DFT results

antimonselite (diantimony triselenide), W in an interstitial position, with the pure elements as reservoirs / HSE06 (remark: a lower state may be missing; an unsure finite-size correction; a hybrid suits this metal reservoir poorly; not checked against measurements) / defect formation energy ΔHD,q (q = +6, EF = EV): -1.69 eV
ordered Mg0.25Zn0.75Se [P-43m], Na replacing Mg, an ordered alloy, in the growth that favours it most, with chemical potentials relative to the elements of -1.96 eV for Na and -2.9 eV for Mg / r2SCAN with HSE06 band edges (remark: not checked against measurements) / defect formation energy ΔHD,q (q = -1, EF = EV): 1.93 eV / defect formation energy E^f for a mid-gap Fermi level: 0.61 eV
zinc-blende boron monophosphide, Ir replacing B, in the growth that favours it most, with chemical potentials relative to the elements of -1.08 eV for Ir and -0.26 eV for B / r2SCAN with HSE06 band edges (remark: not checked against measurements) / defect formation energy ΔHD,q (q = +2, EF = EV): 2.70 eV / defect formation energy ΔHD,q (q = +1, EF = EV): 3.08 eV / defect formation energy ΔHD,q (q = 0, EF = EV): 4.05 eV / defect formation energy ΔHD,q (q = -1, EF = EV): 5.97 eV / defect formation energy E^f for a mid-gap Fermi level: 4.05 eV
tellurobismuthite (dibismuth tritelluride), vanadium replacing Bi, in the growth that favours it most, with chemical potentials relative to the elements of -0.91 eV for V and -0.11 eV for Bi / r2SCAN+rVV10 with HSE06 band edges (remark: not checked against measurements) / defect formation energy ΔHD,q (q = +2, EF = EV): 1.18 eV / defect formation energy ΔHD,q (q = 0, EF = EV): 0.68 eV / defect formation energy ΔHD,q (q = -1, EF = EV): 0.99 eV / defect formation energy E^f for a mid-gap Fermi level: 0.56 eV
ordered AlSb0.75As0.25 [P-43m], Pt in an interstitial position, an ordered alloy, in the growth that favours it most, with chemical potentials relative to the elements of -1.91 eV for Pt / r2SCAN+rVV10 with HSE06 band edges (remark: a lower state may be missing; the defect may not keep this charge in a larger cell; not checked against measurements) / defect formation energy ΔHD,q (q = +2, EF = EV): 2.62 eV
BiSbTe3 [P2/m], Cd replacing Sb, an ordered alloy, in the growth that favours it most, with chemical potentials relative to the elements of -1.03 eV for Cd and -0.33 eV for Sb / r2SCAN+rVV10 with HSE06 band edges + a hydrogenic model with r2SCAN's band mass (remark: an unsure finite-size correction; not checked against measurements) / defect formation energy ΔHD,q (q = 0, EF = EV): 0.43 eV
MgAl2O4 spinel [Fd-3m], interstitial Ru, in the growth that favours it most, with chemical potentials relative to the elements of 0 eV for Ru / r2SCAN with HSE06 band edges (remark: a lower state may be missing; an unsure finite-size correction; not checked against measurements) / defect formation energy ΔHD,q (q = +5, EF = EV): -4.69 eV / defect formation energy ΔHD,q (q = +3, EF = EV): -2.69 eV
ordered Mg0.125Zn0.875Se [F-43m], Ta in an interstitial position, an ordered alloy, in the growth that favours it most, with chemical potentials relative to the elements of -0.06 eV for Ta / r2SCAN with HSE06 band edges (remark: a lower state may be missing; an unsure finite-size correction; not checked against measurements) / defect formation energy ΔHD,q (q = +5, EF = EV): 0.47 eV / defect formation energy ΔHD,q (q = +4, EF = EV): 0.56 eV / defect formation energy ΔHD,q (q = +3, EF = EV): 0.55 eV
rhombohedral perovskite lanthanum aluminium oxide, Y replacing Al, in the growth that favours it most, with chemical potentials relative to the elements of -1.25 eV for Y and -0.43 eV for Al / r2SCAN with HSE06 band edges (remark: not checked against measurements) / defect formation energy ΔHD,q (q = 0, EF = EV): 2.67 eV / defect formation energy E^f for a mid-gap Fermi level: 2.67 eV
bromellite (beryllium monoxide), Ir replacing Be, in the growth that favours it most, with chemical potentials relative to the elements of 0 eV for Ir and -4.52 eV for Be / r2SCAN with HSE06 band edges (remark: not converged with the cell's size; an unsure finite-size correction; not checked against measurements) / defect formation energy ΔHD,q (q = +3, EF = EV): -0.67 eV / defect formation energy ΔHD,q (q = +2, EF = EV): 0.39 eV / defect formation energy ΔHD,q (q = -3, EF = EV): 26.53 eV / defect formation energy ΔHD,q (q = -4, EF = EV): 35.53 eV
ordered Mg0.5Zn0.5O [Pmc2_1], Ge replacing Zn, an ordered alloy, in the growth that favours it most, with chemical potentials relative to the elements of 0 eV for Ge and -0.24 eV for Zn / r2SCAN with HSE06 band edges (remark: the host itself is unstable; the chemical potentials are unsure; not checked against measurements) / defect formation energy ΔHD,q (q = +2, EF = EV): -4.73 eV / defect formation energy ΔHD,q (q = 0, EF = EV): 1.88 eV
zinc-blende ZnS, Mo replacing Zn, in the growth that favours it most, with chemical potentials relative to the elements of 0 eV for Mo and -0.5 eV for Zn / r2SCAN with HSE06 band edges (remark: an unsure finite-size correction; not checked against measurements) / defect formation energy ΔHD,q (q = +3, EF = EV): -0.06 eV